First-principles data

Calculations on the wet-etch step in which aqueous OH⁻ breaks the W-O bond of the WO₃ cluster model WO₂(OH)-OWO₂OH (2 additional explicit water molecules, 1 M etchant, hydrolysis) with r2SCAN-D4/SMD//B3LYP-D4 (remark: this method missed its lab check; includes the metal's uptake of water; the metal may hold too few waters; forms with a further bridge, which can be much lower, were left out) yield a Gibbs free energy of association of the separated reactants into the reactant complex at 25 °C of -130.5 kJ mol⁻¹.
With DD-PBE0 on HSE06 geometries, we obtain for Se incorporated on the O sublattice in beta-gallia (C2/m, no. 12) (charge +3, spin 1/2, on the O site with 3 Ga at a mean 1.91 Å, about C1 symmetry, nucleus: O with 3 Ga at 1.81 to 1.94 Å, 2.98 Å from the atom with the most spin) (remark: this charge is never the stable one) an isotropic hyperfine parameter a for ¹⁷O of -9.50 MHz, a ¹⁷O dipolar hyperfine coupling T (A∥ = a_iso + 2T) of -5.71 MHz, an electric quadrupole interaction constant eQV_zz/h of O-17 of 6.46 MHz and a Voronoi spin population of the atom of 0.034 electrons.
With PBE0-D3(BJ)//ωB97X-D3(BJ), we obtain for the gas-phase dissociative ionization e⁻ + W(NtBu)2(NMe2)2 → W(NtBu)2(NMe2) + NMe2⁺ (rearranged) + 2 e⁻ (remark: not checked against measurements) a 0 K thermochemical limit for the reaction of 9.51 eV.
Calculations on interstitial B in Ni₂Si (dinickel silicide) (Pnma, no. 62) (lowest-energy site, α-rhombohedral B reference) with r2SCAN+rVV10 on rescaled r2SCAN geometries (remark: not checked against measurements) yield a solution energy without ZPE correction of 2.18 eV.
Calculations on a Ga atom (with a share of the trapped electrons; neighbours O at 1.85, 1.90 and 1.92 Å; nearest metal Zn at 2.57 Å; 1.43 Å from the defect) at an O vacancy (charge 0; the missing O was bonded to 1 Ga and 3 Zn; nearest metals Ga at 1.4 Å, Zn at 1.7 Å, Zn at 1.7 Å, Zn at 2.3 Å and Zn at 3.3 Å) in amorphous In-Ga-Zn oxide (In:Ga:Zn = 1:1:2) with HSE06 ΔSCF on r2SCAN geometries (remark: not checked against measurements; a learned potential made the glass) yield a Ga 2p XPS binding energy shift vs. the mean over Ga atoms in the defect-free film of -0.40 eV.
Calculations on Ag in place of one Al atom 5.7 Å below the Al-terminated NiAl(100) surface with BEEF-vdW on rescaled rev-vdW-DF2 geometries (remark: the same calculation in rev-vdW-DF2 missed its lab check on pure metals; the clean slab may be magnetic) yield a ΔE_sub (Ag from Ag(s), Al to Al(s)) of 1.86 eV.
Calculations on a Ca–Hf defect pair (Ca_Al–Hf_Al) in α-aluminium oxide (global-minimum configuration found for each charge state) with HSE06 (remark: not checked against measurements) yield a relaxation volume ΔV_rel of the 0 charge state of 22.2 Å³, a dE_f/dε for biaxial strain in the (001) plane, tension positive, q = 0 of -671 meV/% and a formation energy change per unit tensile strain under [100] uniaxial stress, defect charge 0 of -235 meV/%.
With RPBE//r2SCAN+rVV10, we obtain for the reaction SbCl3(g) → SbCl2* + Cl* (dissociative adsorption; SbCl2 goes to the Ge rest atom and Cl to the Ge adatom) at an adatom and the nearest rest atom (bare Ge and bare Ge) on clean Ge(111) 2×2 surface with Ge adatoms (1.66 nm² slab cell) (remark: not checked against measurements) an E_ads of the unreacted molecule (negative = bound) of 0.04 eV and a reaction energy from separated reactants to product of -0.65 eV.